Simulation summary

## Y7Ni2Se2 (Imm2)
r2SCAN results
remark: metallic, and in good metals electrons carry most of the heat
Pugh's ductility index (B/G): 1.94
P-wave velocity V<sub>P</sub>: 4.45 km/s
transverse elastic wave velocity v<sub>t</sub>: 2.46 km/s
v<sub>m</sub>: 2.74 km/s
Debye temperature T<sub>D</sub>: 280 K
minimum phonon thermal conductivity: 0.61 W/mK

## SrAgScSe3 (Pnma)
r2SCAN results
energy offset between the first and second valence bands: 0.02 eV

## Na<sub>2</sub>SiO<sub>2</sub>(OH)<sub>2</sub>·5H<sub>2</sub>O (P2<sub>1</sub>)
r²SCAN+rVV10 results
m<sub>e</sub>*: 0.51 m_e

## Nb3 O10 U1 (Fddd)
r²SCAN+U results
U 6d orbital occupancy per atom: 1.5
barycentre of the filled part of the U 6d band referenced to the valence band edge E<sub>v</sub>: -4.16 eV
U 5f orbital occupancy per atom: 2.7
barycentre of the filled part of the U 5f band referenced to the valence band edge E<sub>v</sub>: -1.74 eV
Nb 4d orbital occupancy per atom: 2.4
barycentre of the filled part of the Nb 4d band referenced to the valence band edge E<sub>v</sub>: -5.17 eV

## Ag6 Se1 Te2 (C2/c)
r²SCAN+rVV10 results
⟨q<sub>Bader</sub>⟩(Ag): 0.18 e
⟨q<sub>Bader</sub>⟩(Te): -0.26 e
⟨q<sub>Bader</sub>⟩(Se): -0.57 e

## ZnGaAl2 (P4/mmm)
r2SCAN results
position of the reflectivity dip: 690 nm
R at the reflectance dip: 81 %

## Al1 Ge1 Sr1 (P6<sub>3</sub>/mmc)
r2SCAN results
position of the reflectivity dip: 670 nm
R at the reflectance dip: 38 %

## Br1 O2 Sb1 V1 (P2<sub>1</sub>/m)
r²SCAN+U results
formation energy relative to the convex hull: 196 meV atom⁻¹
volumetric mass density: 5.30 g/cm^3
energy of formation including the spin-orbit interaction: -1.496 eV atom⁻¹

## Pd4 Sb4 Sr3 (Pmmm)
r²SCAN+rVV10 results
calculated band-gap energy: 0.0 eV

## Ca1 La2 Mg1 O1 (P4/mmm)
r²SCAN+rVV10 results
Im ε<sub>inter</sub> at ħω = 0.5 eV: 48
Im ε<sub>inter</sub> at ħω = 0.75 eV: 28
Im ε<sub>inter</sub> at ħω = 1 eV: 19
Im ε<sub>inter</sub> at ħω = 1.25 eV: 23
Im ε<sub>inter</sub> at ħω = 1.5 eV: 21
Im ε<sub>inter</sub> at ħω = 2 eV: 13

## As1 Pd1 Sm1 (P6<sub>3</sub>mc)
r2SCAN results
interband ε<sub>2</sub> averaged over 800–2500 nm: 6.8

## Ca1 Ni4 Zn1 (F-43m)
r2SCAN results
magnetization: 0.22 T
spin polarization of the density of states at the Fermi level: -75 %

## C5H6AgN3O3 (P1)
r²SCAN+rVV10 results
formation energy relative to the convex hull: 424 meV atom⁻¹
cohesive energy (E<sub>coh</sub>): 4.52 eV atom⁻¹
volumetric mass density: 2.46 g/cm^3

## Au8 In2 Y1 (C2/m)
r2SCAN results
unscreened intraband plasma energy: 5.29 eV
unscreened plasma energy (minimum over polarisation directions): 4.41 eV
lowest-energy plasmon: 10.97 eV
LSPR quality factor −ε′/ε″ (λ = 633 nm): 0.50
fraction of incident sunlight absorbed by an opaque specimen: 30 %
visible transmittance T<sub>vis</sub> at a film thickness of 10 nm: 25 %

## Ga2 V5 Zn2 (C2/m)
r2SCAN results
mean V Bader volume: 12.5 Å^3
mean Zn Bader volume: 15.2 Å^3
mean Ga Bader volume: 17.1 Å^3

## As1 Ba6 Cl3 S2 (C2/m)
HSE06 results
calculated band-gap energy: 0.0 eV

## PbGeO3 (R-3)
r2SCAN results
conduction-band effective mass parallel to the ab plane: 0.68 m_e
effective mass of electrons along the crystallographic c axis: 0.52 m_e

## Ca2 Cu1 Ge4 Zn3 (P-4m2)
r2SCAN results
R at λ = 450 nm: 51 %
R at λ = 550 nm: 45 %
R at λ = 633 nm: 51 %
R at λ = 650 nm: 52 %

## Co3 Mg2 Sb1 (R-3m)
r2SCAN results
Co spin moment magnitude (with SOC): 1.63 Bohr magnetons

## SrTaO3 (Pnma)
HSE06 results
bandgap calculated with spin–orbit coupling (SOC): 0.00 eV

## Br3 H4 Mg1 N1 (P6<sub>3</sub>)
HSE06 results
calculated direct band gap: 5.47 eV
bandgap calculated with spin–orbit coupling (SOC): 5.36 eV

## Al1 Ba4 Zn5 (I4mm)
r2SCAN results
barium 5d density of states at the Fermi energy per eV per barium atom: 0.65
zinc 3d density of states at the Fermi energy per eV per zinc atom: 0.004
aluminum 3p density of states at the Fermi energy per eV per aluminum atom: 0.42

## Ir1 Pd1 Zn1 Zr1 (I-4m2)
r2SCAN results
absolute value of the nuclear quadrupole coupling constant of palladium: 67.3 MHz
highest zero-field quadrupole resonance frequency of the Pd nuclei: 20.2 MHz
zinc electric field gradient (V<sub>zz</sub>): -0.87 ×10²¹ V/m²
zinc electric field gradient (EFG) asymmetry parameter: 0.00
absolute value of the nuclear quadrupole coupling constant of zinc: 2.56 MHz
highest zero-field quadrupole resonance frequency of the Zn nuclei: 0.769 MHz

## In1 Rh1 Sm1 (P-62m)
r2SCAN results
absorption cross section per particle volume (C<sub>abs</sub>/V) for a small sphere immersed in water, 400 to 700 nm: 15 μm²/μm³
absorption cross section per particle volume (C<sub>abs</sub>/V) for a small sphere immersed in water, 700 to 1350 nm: 6.6 μm²/μm³

## Ge1 Sb1 Te3 (R-3)
r²SCAN shifted to the HSE06 gap+SOC results
calculated optical absorption onset relative to E<sub>g</sub>: 0.00 eV
photon energy at which the direct absorption coefficient reaches 10 μm⁻¹: 1.25 eV
direct absorption coefficient at 589 nm: 57 per μm
limiting efficiency of a 0.5-micrometre-thick solar cell based on the direct absorption spectrum: 7.6 %

## Ni12 P7 V2 (P-6)
r2SCAN results
total magnetic moment per atom: 0.0 μB per atom

## Ca1 P2 Pt7 Sb2 (I4/mmm)
r2SCAN results
shortest Pt–P bond length: 2.31 angstrom
shortest Pt–Sb bond length: 2.69 angstrom
shortest Ca–Pt bond length: 2.78 angstrom

## RuPdPt4 (P4/mmm)
r2SCAN results
density of states at the Fermi level with spin-orbit coupling: 1.23 per eV per atom

## Ag2 Al1 Ba1 Ga1 (Imm2)
r2SCAN results
absolute value of the nuclear quadrupole coupling constant of gallium: 17.6 MHz
highest zero-field quadrupole resonance frequency of the Ga nuclei: 8.82 MHz
aluminum electric field gradient (V<sub>zz</sub>): 1.18 ×10²¹ V/m²
aluminum electric field gradient (EFG) asymmetry parameter: 0.34
absolute value of the nuclear quadrupole coupling constant of aluminum: 4.18 MHz
highest zero-field quadrupole resonance frequency of the Al nuclei: 1.23 MHz

## ScAlSe3 (Ama2)
r²SCAN+rVV10 results
remark: elastically unstable
C44: -5.6 GPa
C55: 29.9 GPa
C66: 13.1 GPa

## Hf1 S1 Se1 (P3m1)
r²SCAN+rVV10 results
C11: 139 GPa
C12: 26.8 GPa
C13: 8.5 GPa
C33: 36.5 GPa
C44: 10.5 GPa
C14: -3.1 GPa

## Fe2 In1 Ti3 (P4/mmm)
r2SCAN results
T<sub>CW</sub>: 1210 K